First-principles data

Formula, Symmetry, Case, Method, Remark, Electron work function [eV], experiment
zirconium platinum silicide ZrPtSi, Pnma, "(010) face, 5.9 Å thick layer", HSE06, "doubtful: the k-mesh, or the interpolation on it, may be too coarse", 4.4, -
NbWSe4, Cm, "sheet, 2 layers", rev-vdW-DF2, -, 5.5, -
thorium rhenium boride ThReB4, Cmmm, "(010) face, 9.5 Å thick layer", r2SCAN+SOC, -, 3.1, -
(001)-oriented elemental gallium-I surface, -, 9.0 Å thick layer, PBEsol, -, 4.2, Ga (Cmce): work function 4.2 eV (metallic)
WVN2, P-3m1, "(10-10) surface, 4.9 Å film", PBE, -, 4.6, -
FePdNi2, I4/mmm, "(100) surface, 3.6 Å film", PBEsol, -, 4.9, -
Th-Co-Ga compound ThCoGa4, Cmcm, "(110) face, 4.0 Å thick layer", PBEsol, -, 3.9, -
TiPtSe2STe, -, sheet, WC, doubtful, 4.7, -
Co-Cu compound CoCu, P63/mmc, "(10-10) face, 8.5 Å thick layer", RPBE, -, 4.0, -
Ti-Ta-W-Mo compound TiTaWMo, Cmm2, "(010) face, 9.1 Å thick layer", PBE, -, 4.3, -
palladium nickel silicide PdNiSi2, Pmm2, "(110) face, 11.4 Å thick layer", r2SCAN+rVV10, doubtful, 4.9, -
Au-Ag-In compound Au3AgIn, P3m1, "(11-20) face, 9.2 Å thick layer", PBE, -, 4.6, -
(001)-oriented fcc indium metal surface, -, 7.2 Å thick layer, PBE, -, 4.1, "In (tetragonal, I4/mmm): work function 4.12 eV"
(010)-oriented ordered Hf0.5Ti0.5WO4 surface, Cmmm, 3.4 Å thick layer, r2SCAN, -, 4.8, -
PdSi, Pmmn, "(001) surface, 15.0 Å film", PBEsol, -, 4.2, -
(100)-oriented α-moly disilicide surface, I4/mmm, 6.4 Å thick layer, LDA, -, 5.0, MoSi2 (I4/mmm): work function 4.73 eV
(10-10)-oriented δ′-niobium mononitride surface, P63/mmc, 12.8 Å thick layer, r2SCAN+rVV10, -, 3.8, NbN (phase not stated): work function 3.92 eV
(111)-oriented L12 Pd3Sn surface, -, 6.9 Å thick layer, r2SCAN, -, 4.7, -
Ni-Ga-Al compound Ni2GaAl2, P3m1, "(11-20) face, 4.0 Å thick layer", PBEsol, -, 4.7, -